Computed values

CH2CHN(CH2)CH2/Ni2Al3(10-11) (Al-terminated); rev-vdW-DF2; net charge of the adsorbed species by Bader analysis -1.53 e; adsorption-induced work function shift Δφ for a surface area of 1.21 nm² per adsorbate -0.33 eV; maximum harmonic vibrational wavenumber of the adsorbate 3062 cm^-1
Si2Cl6 adsorbate on a hydroxylated monoclinic HfO2(001) surface with a bridging OH coverage of 7.6 per nm², undissociated, 0.95 molecules/nm²; r²SCAN+rVV10 (remark: partly dissociated, with a bond stretched by over 18%); net charge of the adsorbed species by Bader partitioning 0.07 e; adsorbate-induced shift of the vacuum level 0.51 eV
CH3CH adsorbed on Rh(100); rev-vdW-DF2; net charge of the adsorbed species by Bader analysis -0.24 e; adsorption-induced work function shift Δφ for a surface area of 1.16 nm² per adsorbate -0.37 eV; maximum harmonic vibrational wavenumber of the adsorbate 3007 cm^-1
SiH2Cl adsorbed on Si-terminated C54-TiSi2(111) precovered with 4.4 CH3CH(CH3)O per nm², 1.36 nm² cell; rev-vdW-DF2 (remark: the surface itself rearranges; the layer rearranges into a higher form than its reference, and a lower one may exist; the layer has a lower arrangement that the search missed; the search may have missed a lower arrangement of the layer); net charge of the adsorbed species by Bader analysis -0.94 e; work function change upon adsorption, ΔΦ 0.39 eV; maximum harmonic vibrational wavenumber of the adsorbate 1526 cm^-1
ZnEt2 adsorbed on fluorinated α-Al2O3(1-102), with 8.2 terminal F and 8.2 bridging F per nm², undissociated, 0.82 molecules/nm²; r²SCAN+rVV10 (remark: the surface is metastable, as it has a lower form; at best metastable, as a reacted form is lower in r2SCAN+rVV10); net charge of the adsorbed species by Bader partitioning 0.05 e; adsorbate-induced shift of the vacuum level -0.04 eV
SiH2Cl2/Si-terminated Mo3Si(110) with an Br precoverage of 7.4 nm⁻², 1.35 nm² of surface per periodic cell; rev-vdW-DF2; net charge of the adsorbed species by Bader analysis -0.02 e; work function change upon adsorption, ΔΦ 0.16 eV; maximum harmonic vibrational wavenumber of the adsorbate 2230 cm^-1
atomic O adsorbed on Si-terminated TaSi2(10-12) precovered with 5.9 O per nm², 1.53 nm² of surface per periodic cell; rev-vdW-DF2 (remark: the surface itself rearranges); net charge of the adsorbed species by Bader analysis -1.60 e; work function change upon adsorption, ΔΦ 0.16 eV; maximum harmonic vibrational wavenumber of the adsorbate 777 cm^-1
H2_ad on the Si termination of tetragonal WSi2(112) already bearing Cl adatoms at an areal density of 8.0 nm⁻², 1.24 nm² of surface per periodic cell; rev-vdW-DF2 (remark: the surface itself rearranges; the layer has a lower arrangement that the search missed; may include a further rebuilding of the surface); net charge of the adsorbed species by Bader analysis 0.00 e; work function change upon adsorption, ΔΦ -0.04 eV; maximum harmonic vibrational wavenumber of the adsorbate 4286 cm^-1
pyridine adsorbed on fluorinated rutile GeO2(110), with 5.6 terminal F and 5.6 bridging F per nm², undissociated, 0.93 molecules/nm²; r²SCAN+rVV10 (remark: the gap nearly closes, so it's sensitive to the cell and method); net charge of the adsorbed species by Bader partitioning 0.13 e; adsorbate-induced shift of the vacuum level -0.50 eV
RuOF4 adsorbed on CH3-precovered Ru(0001) with 5.9 CH3 per nm², 1.02 nm² of surface per periodic cell; rev-vdW-DF2; net charge of the adsorbed species by Bader analysis -1.89 e; work function change upon adsorption, ΔΦ 1.79 eV; maximum harmonic vibrational wavenumber of the adsorbate 575 cm^-1
O3 adsorbate on the clean (111) surface of gold, undissociated, 0.86 molecules/nm²; r²SCAN+rVV10 (remark: the real surface's reconstruction is left out); net charge of the adsorbed species by Bader partitioning -0.74 e; adsorption-induced work function change 0.35 eV
Al(CH3)2Cl adsorbed on Al-terminated RuAl(100) precovered with 22.3 Ru per nm², 1.07 nm² cell; rev-vdW-DF2 (remark: the surface itself rearranges; the layer rearranges into a lower form than its reference; it may split as it lands; the layer has a lower arrangement that the search missed; the layer is metastable); net charge of the adsorbed species by Bader analysis 0.29 e; work function change upon adsorption, ΔΦ -0.42 eV; maximum harmonic vibrational wavenumber of the adsorbate 3016 cm^-1
tmm adsorbed on Hf/N-terminated HfN(100), tmm: trimethylenemethane; rev-vdW-DF2; net charge of the adsorbed species by Bader analysis -1.20 e; adsorption-induced work function shift Δφ for a surface area of 1.03 nm² per adsorbate 0.46 eV; maximum harmonic vibrational wavenumber of the adsorbate 3048 cm^-1
Ir(CH2CCH2) adsorbed on silicon-terminated IrSi(011) (lattice axes b < a < c) with a precoverage of 16.5 Si per nm², 1.57 nm² of surface per periodic cell; rev-vdW-DF2 (remark: the surface itself rearranges); net charge of the adsorbed species by Bader analysis -1.82 e; work function change upon adsorption, ΔΦ -0.35 eV; maximum harmonic vibrational wavenumber of the adsorbate 3122 cm^-1
SiMe4 adsorbed on chlorinated rutile TiO2(110), with 2.6 terminal Cl and 2.6 bridging Cl per nm², undissociated, 0.87 molecules/nm²; r²SCAN+rVV10 (remark: at best metastable, as a reacted form is lower in r2SCAN+rVV10); net charge of the adsorbed species by Bader partitioning 0.06 e; adsorbate-induced shift of the vacuum level -0.35 eV
MoO2Br2 adsorbed on NH-precovered Mo(321) with 12.6 NH per nm², 1.11 nm² of surface per periodic cell; rev-vdW-DF2 (remark: it may split as it lands; a ligand has nearly left the adsorbed molecule); net charge of the adsorbed species by Bader analysis -1.16 e; work function change upon adsorption, ΔΦ 1.24 eV; maximum harmonic vibrational wavenumber of the adsorbate 899 cm^-1
Ni(CH2CHCH2)Cp adsorbed on Ni-terminated δ-Ni2Si(100) (axes b < a < c) precovered with 1.9 CH2CHCH2 per nm², 1.05 nm² cell; rev-vdW-DF2; net charge of the adsorbed species by Bader analysis -0.50 e; work function change upon adsorption, ΔΦ -0.48 eV; maximum harmonic vibrational wavenumber of the adsorbate 3144 cm^-1
Al(CH3CH(CH2)CH3)I adsorbed on Al/Cu-terminated θ-CuAl2(101); rev-vdW-DF2; net charge of the adsorbed species by Bader analysis 0.19 e; adsorption-induced work function shift Δφ for a surface area of 1.41 nm² per adsorbate -0.15 eV; maximum harmonic vibrational wavenumber of the adsorbate 3000 cm^-1
Co(CH2CHCH2)(CO)3 adsorbed on the CH3-precovered (5.1 nm⁻²), Co/Si-terminated CoSi(100) surface, 1.56 nm² of surface per periodic cell; rev-vdW-DF2; net charge of the adsorbed species by Bader analysis -0.87 e; work function change upon adsorption, ΔΦ 0.41 eV; maximum harmonic vibrational wavenumber of the adsorbate 3128 cm^-1
SiHCl3 adsorbed on Si-terminated tetragonal MoSi2(112) precovered with 16.9 Si per nm², 1.24 nm² cell; rev-vdW-DF2 (remark: the surface itself rearranges; the layer rearranges into a lower form than its reference; the layer has a lower arrangement that the search missed); net charge of the adsorbed species by Bader analysis -0.06 e; work function change upon adsorption, ΔΦ 0.11 eV; maximum harmonic vibrational wavenumber of the adsorbate 2201 cm^-1
CH3/Al-terminated Al3Ti(110) with an F precoverage of 15.0 nm⁻², 1.4 nm² of surface per periodic cell; rev-vdW-DF2 (remark: the surface itself rearranges; the layer rearranges into a lower form than its reference; may include a further rebuilding of the surface); net charge of the adsorbed species by Bader analysis -0.69 e; work function change upon adsorption, ΔΦ -0.01 eV; maximum harmonic vibrational wavenumber of the adsorbate 3034 cm^-1
H2 adsorbed on the CH3-precovered (7.7 nm⁻²), Al/Co-terminated CoAl(110) surface, 0.91 nm² of surface per periodic cell; rev-vdW-DF2 (remark: it may split as it lands); net charge of the adsorbed species by Bader analysis 0.00 e; work function change upon adsorption, ΔΦ -0.02 eV; maximum harmonic vibrational wavenumber of the adsorbate 4274 cm^-1
Cl2 adsorbed on bare hexagonal La2O3(0001), coverage 0.83 per nm², intact; r²SCAN+rVV10 (remark: partly dissociated, with a bond stretched by over 18%); net charge of the adsorbed species by Bader partitioning -0.54 e; adsorbate-induced shift of the vacuum level 0.82 eV
Al(CH3)2 adsorbed on Al/Rh-terminated RhAl(110) precovered with 7.9 CH3 per nm², 1.01 nm² cell; rev-vdW-DF2; net charge of the adsorbed species by Bader analysis 0.64 e; work function change upon adsorption, ΔΦ -0.15 eV; maximum harmonic vibrational wavenumber of the adsorbate 3047 cm^-1
SiH2I adsorbed on the CH3-precovered Si-terminated NbSi2(10-12) surface (7.8 CH3/nm²), 1.53 nm² of surface per periodic cell; rev-vdW-DF2 (remark: the surface itself rearranges; an adsorbed state may be short-lived; may include a further rebuilding of the surface); net charge of the adsorbed species by Bader analysis -0.52 e; work function change upon adsorption, ΔΦ 0.44 eV; maximum harmonic vibrational wavenumber of the adsorbate 2015 cm^-1
SiF4 adsorbed on Ru/Si-terminated CsCl-type RuSi(110) precovered with 14.4 Si per nm², 0.97 nm² of surface per periodic cell; rev-vdW-DF2; net charge of the adsorbed species by Bader analysis -0.05 e; work function change upon adsorption, ΔΦ 0.03 eV; maximum harmonic vibrational wavenumber of the adsorbate 980 cm^-1
hydrogen adatom on hydrogen-precovered iridium (211) (5.5 × 10¹⁴ preadsorbed atoms/cm²), 1.09 nm² of surface per periodic cell; rev-vdW-DF2; net charge of the adsorbed species by Bader analysis -0.08 e; work function change upon adsorption, ΔΦ -0.03 eV; maximum harmonic vibrational wavenumber of the adsorbate 1432 cm^-1
Ti(N(CH3)2)2Cl2 adsorbed on Al-terminated γ-TiAl(110) precovered with 6.6 H per nm², 1.37 nm² of surface per periodic cell; rev-vdW-DF2 (remark: the layer rearranges into a lower form than its reference); net charge of the adsorbed species by Bader analysis -1.70 e; work function change upon adsorption, ΔΦ -0.22 eV; maximum harmonic vibrational wavenumber of the adsorbate 3035 cm^-1
Pt(PF3)* on Pt(111); rev-vdW-DF2; net charge of the adsorbed species by Bader analysis 0.08 e; adsorption-induced work function shift Δφ for a surface area of 1.29 nm² per adsorbate -0.19 eV; maximum harmonic vibrational wavenumber of the adsorbate 851 cm^-1
AlH(N(CH3)2) adsorbed on Al/Cu-terminated η2-CuAl(001) (axes b < c < a); rev-vdW-DF2; net charge of the adsorbed species by Bader analysis 0.08 e; adsorption-induced work function shift Δφ for a surface area of 1.23 nm² per adsorbate -0.05 eV; maximum harmonic vibrational wavenumber of the adsorbate 3002 cm^-1
PH3 adsorbed on Br-terminated Si(100)-(2×1) with one Br per dimer atom, undissociated, 0.85 molecules/nm²; r²SCAN+rVV10; net charge of the adsorbed species by Bader partitioning 0.01 e; adsorbate-induced shift of the vacuum level -0.03 eV
CH2/NiAl(100) (Al-terminated); rev-vdW-DF2; net charge of the adsorbed species by Bader analysis -1.38 e; adsorption-induced work function shift Δφ for a surface area of 1.0 nm² per adsorbate 0.06 eV; maximum harmonic vibrational wavenumber of the adsorbate 2999 cm^-1